1. La2AgAu2 in P4/mbm: r2SCAN avg. Bader vol. (La) 22.8 Å3, avg. Bader vol. (Ag) 28.5 Å3, avg. Bader vol. (Au) 28.3 Å3
2. RbLiCd3O4 in Cm: r2SCAN avg. Bader vol. (Rb) 23.2 Å3, avg. Bader vol. (Li) 3.1 Å3, avg. Bader vol. (Cd) 17.4 Å3, avg. Bader vol. (O) 15.2 Å3
3. HfMn6Ge6 in P6/mmm: r2SCAN avg. Bader vol. (Hf) 14.0 Å3, avg. Bader vol. (Mn) 11.3 Å3, avg. Bader vol. (Ge) 16.8 Å3
4. LaAsSe in P21/m: r²SCAN+rVV10 avg. Bader vol. (La) 20.9 Å3, avg. Bader vol. (As) 25.6 Å3, avg. Bader vol. (Se) 29.9 Å3
5. Tm2Re3Si5 in #128: r2SCAN avg. Bader vol. (Tm) 14.6 Å3, avg. Bader vol. (Re) 19.4 Å3, avg. Bader vol. (Si) 14.9 Å3
6. Sr2Pt3Ga4Ge in P-4m2: r2SCAN avg. Bader vol. (Sr) 18.1 Å3, avg. Bader vol. (Pt) 26.9 Å3, avg. Bader vol. (Ga) 15.7 Å3, avg. Bader vol. (Ge) 21.4 Å3
7. Sb2O5 (antimony(V) oxide) in #63: r2SCAN avg. Bader vol. (Sb) 9.6 Å3, avg. Bader vol. (O) 15.2 Å3
8. VMoIrPt in Pmmm: r2SCAN avg. Bader vol. (V) 9.3 Å3, avg. Bader vol. (Mo) 13.2 Å3, avg. Bader vol. (Ir) 17.4 Å3, avg. Bader vol. (Pt) 17.5 Å3
9. orthorhombic tungsten ditelluride: r²SCAN+rVV10 avg. Bader vol. (W) 16.0 Å3, avg. Bader vol. (Te) 31.5 Å3
10. Ag(BF4)F in #15: r2SCAN avg. Bader vol. (Ag) 15.9 Å3, avg. Bader vol. (B) 1.0 Å3, avg. Bader vol. (F) 15.4 Å3
11. YPd4In3 in #123: r2SCAN avg. Bader vol. (Y) 14.1 Å3, avg. Bader vol. (Pd) 20.1 Å3, avg. Bader vol. (In) 17.6 Å3
12. Rb3LiPtO4 in #15: r2SCAN avg. Bader vol. (Rb) 24.6 Å3, avg. Bader vol. (Li) 2.9 Å3, avg. Bader vol. (Pt) 19.6 Å3, avg. Bader vol. (O) 16.3 Å3
13. CeCl2F in C2/c: r²SCAN+U avg. Bader vol. (Ce) 18.7 Å3, avg. Bader vol. (Cl) 29.3 Å3, avg. Bader vol. (F) 15.8 Å3
14. Sr2AgRhO5 in #63: r2SCAN avg. Bader vol. (Ag) 16.4 Å3, avg. Bader vol. (Sr) 15.1 Å3, avg. Bader vol. (Rh) 11.2 Å3, avg. Bader vol. (O) 12.1 Å3
15. Cs2KYAs2 in Ibam: r²SCAN+rVV10 avg. Bader vol. (Cs) 43.4 Å3, avg. Bader vol. (K) 22.0 Å3, avg. Bader vol. (Y) 18.4 Å3, avg. Bader vol. (As) 50.9 Å3
16. Zr2Ta4Sn3C3 in C2/c: r2SCAN avg. Bader vol. (Zr) 13.4 Å3, avg. Bader vol. (Ta) 14.4 Å3, avg. Bader vol. (Sn) 24.7 Å3, avg. Bader vol. (C) 12.3 Å3
17. NiRhPt in Cmcm: r2SCAN avg. Bader vol. (Ni) 10.0 Å3, avg. Bader vol. (Rh) 13.9 Å3, avg. Bader vol. (Pt) 16.2 Å3
18. Fe2Ni9Ag in #123: r2SCAN avg. Bader vol. (Fe) 10.1 Å3, avg. Bader vol. (Ni) 11.2 Å3, avg. Bader vol. (Ag) 14.4 Å3
19. Mn2Au in #139: r2SCAN avg. Bader vol. (Mn) 12.5 Å3, avg. Bader vol. (Au) 21.9 Å3
20. Cs3Ag2LaF9 in P-3m1: r2SCAN avg. Bader vol. (Cs) 34.2 Å3, avg. Bader vol. (Ag) 16.5 Å3, avg. Bader vol. (La) 18.4 Å3, avg. Bader vol. (F) 15.9 Å3
21. Y7Co4InGe12 in #83: r2SCAN avg. Bader vol. (Y) 15.5 Å3, avg. Bader vol. (Co) 14.2 Å3, avg. Bader vol. (In) 27.3 Å3, avg. Bader vol. (Ge) 21.2 Å3
22. MnFe3Te4 in #8: r2SCAN avg. Bader vol. (Fe) 15.7 Å3, avg. Bader vol. (Mn) 14.3 Å3, avg. Bader vol. (Te) 38.8 Å3
23. Ti3TaZn2 in #47: r2SCAN avg. Bader vol. (Ti) 12.1 Å3, avg. Bader vol. (Ta) 22.7 Å3, avg. Bader vol. (Zn) 19.0 Å3
24. La3NiAl4 in #59: r2SCAN avg. Bader vol. (La) 25.6 Å3, avg. Bader vol. (Ni) 22.4 Å3, avg. Bader vol. (Al) 24.1 Å3